Simulation summary

Compound; Space group; Case; Theory; Remark; Result
Al₂Ga₃N₄P; R3m; (10-10)-plane biaxial strain: -0.5%; v2-sregTM; -; D(E) averaged from about 0.2 eV below to about 0.2 eV above EF 0.070 states/eV per atom
AlFe₂Si; P4/mmm; -3.6% biaxial strain parallel to (100), zero out-of-plane strain; hybrid DFT (HSE06); -; "D(E) averaged from about 0.2 eV below to about 0.2 eV above EF 0.250 states/eV per atom; average band velocity magnitude at EF 6.482 10⁵ m/s; strain energy 55.49 meV per atom; mean in-plane stress (negative in compression) -25.38 GPa"
YLu3Sb2Se2; Cm; -; DFT (PBEsol); -; "D(E) averaged from about 0.2 eV below to about 0.2 eV above EF 0.384 states/eV per atom; Voigt–Reuss–Hill shear modulus 44.72 GPa; isotropic Young's modulus in the Voigt–Reuss–Hill (VRH) scheme 112.3 GPa; polycrystalline Poisson's ratio ν (Hill average) 0.256; longitudinal wave velocity of the polycrystalline aggregate 3.985 km/s; shear sound speed (polycrystalline) 2.284 km/s"
Cu2GeS3; Imm2; +1.2% uniaxial strain along [001]; DFT-LDA; -; "D(E) averaged from about 0.2 eV below to about 0.2 eV above EF 0.085 states/eV per atom; strain energy 0.475 meV per atom; uniaxial normal stress (compression negative) 0.759 GPa"
MoTiSi₂; Pmn2₁; -; rSCAN; doubtful: the average over energy may be far from the value at the Fermi level itself, and can even change the other way; D(E) averaged from about 0.2 eV below to about 0.2 eV above EF 0.478 states/eV per atom
In₅N₃As₂; R-3m; -; HISS; -; D(E) averaged from about 0.2 eV below to about 0.2 eV above EF 0.198 states/eV per atom
niobium nitride; Pm-3m; lattice fixed to that of NbO; DFT (PBEsol); -; D(E) averaged from about 0.2 eV below to about 0.2 eV above EF 0.797 states/eV per atom
MnFe2Pt; I4/mmm; -; hybrid DFT (HSE06); not the ground state; "D(E) averaged from about 0.2 eV below to about 0.2 eV above EF 0.530 states/eV per atom; DOS spin polarization near EF -59.19 %; largest local spin magnetic moment μ_spin 4.104 μB"
ZnSn₂HgTe₄; C2/m; -; DFT-LDA; -; D(E) averaged from about 0.2 eV below to about 0.2 eV above EF 0.370 states/eV per atom
Ga₂Ni₃Mn; P-3m1; -; HSEsol; -; "D(E) averaged from about 0.2 eV below to about 0.2 eV above EF 0.356 states/eV per atom; DOS spin polarization near EF -35.32 %; largest local spin magnetic moment μ_spin 4.117 μB"
Eu2PdCuP2; P-6m2; on the lattice of Ca2PdCuP2; hybrid DFT (HSE06); -; "D(E) averaged from about 0.2 eV below to about 0.2 eV above EF 0.276 states/eV per atom; DOS spin polarization near EF 60.99 %; largest local spin magnetic moment μ_spin 6.894 μB"
BiCdAg; C2/m; lattice fixed to that of AgZnBi; hybrid DFT (HSE06); -; D(E) averaged from about 0.2 eV below to about 0.2 eV above EF 0.222 states/eV per atom
Pt₅CdP; P4/mmm; -; hybrid DFT (HSE06); -; D(E) averaged from about 0.2 eV below to about 0.2 eV above EF 0.305 states/eV per atom
TaYN₂; P6₃/mmc; -; AM05; -; D(E) averaged from about 0.2 eV below to about 0.2 eV above EF 0.038 states/eV per atom
Fe2CuAl3; P4/mmm; -1.5% uniaxial strain along [110]; DFT (PBEsol); -; "D(E) averaged from about 0.2 eV below to about 0.2 eV above EF 0.817 states/eV per atom; DOS spin polarization near EF -26.48 %; largest local spin magnetic moment μ_spin 0.226 μB; strain energy 2.413 meV per atom; uniaxial normal stress (compression negative) -3.857 GPa"
V₂Zr₂C₃Si; Imm2; lattice fixed to that of Zr₂Ta₂C₃Si; DFT (PBEsol); -; D(E) averaged from about 0.2 eV below to about 0.2 eV above EF 0.480 states/eV per atom
InAu₄Sc; Cmmm; -; BLYP; -; D(E) averaged from about 0.2 eV below to about 0.2 eV above EF 0.371 states/eV per atom
Pd₅GeSi₄; P4/mmm; -; r2SCAN+rVV10+SOC; doubtful; D(E) averaged from about 0.2 eV below to about 0.2 eV above EF 0.331 states/eV per atom
In₂AuTi; P4/mmm; -3.6% uniaxial deformation along [001]; MS2; -; "D(E) averaged from about 0.2 eV below to about 0.2 eV above EF 0.514 states/eV per atom; average band velocity magnitude at EF 4.478 10⁵ m/s; strain energy 8.239 meV per atom; uniaxial normal stress (compression negative) -3.668 GPa"
ZnRhIrSi; F-43m; -; AM05; -; "D(E) averaged from about 0.2 eV below to about 0.2 eV above EF 0.460 states/eV per atom; average band velocity magnitude at EF 3.965 10⁵ m/s"
Ge₂Sc₂Se₅; R3m; -; DFT-LDA; -; D(E) averaged from about 0.2 eV below to about 0.2 eV above EF 0.216 states/eV per atom
AuCu3-type Tl₃Y; Pm-3m; -; HSEsol; -; "D(E) averaged from about 0.2 eV below to about 0.2 eV above EF 0.409 states/eV per atom; average band velocity magnitude at EF 8.026 10⁵ m/s"
SrCaAl2; Amm2; -; hybrid DFT (HSE06); -; "D(E) averaged from about 0.2 eV below to about 0.2 eV above EF 0.432 states/eV per atom; average band velocity magnitude at EF 6.268 10⁵ m/s; Voigt–Reuss–Hill shear modulus 18.10 GPa; isotropic Young's modulus in the Voigt–Reuss–Hill (VRH) scheme 44.30 GPa; polycrystalline Poisson's ratio ν (Hill average) 0.224; longitudinal wave velocity of the polycrystalline aggregate 4.521 km/s"
Ga₂GeS; R-3m; -; DFT (r2SCAN); -; "D(E) averaged from about 0.2 eV below to about 0.2 eV above EF 0.374 states/eV per atom; average band velocity magnitude at EF 9.322 10⁵ m/s"
NbCd3; Pm-3m; on the lattice of NbIr3; DFT (PBEsol); -; "D(E) averaged from about 0.2 eV below to about 0.2 eV above EF 0.298 states/eV per atom; average band velocity magnitude at EF 6.041 10⁵ m/s; ħω_p (directional average) 4.689 eV; mean ρ0 × λ over crystal directions 15.18 10⁻¹⁶ Ω m²"
Ni₅Ta; F-43m; uniaxial ε_[111] = +2.4%, ε⊥ = 0; DFT (r2SCAN); -; "D(E) averaged from about 0.2 eV below to about 0.2 eV above EF 0.720 states/eV per atom; strain energy 8.121 meV per atom; uniaxial normal stress (compression negative) 9.100 GPa"
AuAg₃La₂Si₄; C222; -; HSE12; -; D(E) averaged from about 0.2 eV below to about 0.2 eV above EF 0.185 states/eV per atom
TiAl2; P6222; on the lattice of TiSi2; DFT-LDA; -; D(E) averaged from about 0.2 eV below to about 0.2 eV above EF 1.259 states/eV per atom
B19 TiPd; Pmma; -1.2% biaxial strain in the (100) plane; r2SCAN+rVV10; -; "D(E) averaged from about 0.2 eV below to about 0.2 eV above EF 1.039 states/eV per atom; average band velocity magnitude at EF 3.388 10⁵ m/s"
Zr2PdNi3In2; P-4m2; -; DFT-LDA; -; D(E) averaged from about 0.2 eV below to about 0.2 eV above EF 0.753 states/eV per atom
MgGe2HgTe4; P2/m; on the lattice of MgSn2HgTe4; DFT (PBEsol); -; D(E) averaged from about 0.2 eV below to about 0.2 eV above EF 0.278 states/eV per atom
orthorhombic copper germanium selenide; -; (010)-plane biaxial strain: -0.5%; TM; -; D(E) averaged from about 0.2 eV below to about 0.2 eV above EF 0.131 states/eV per atom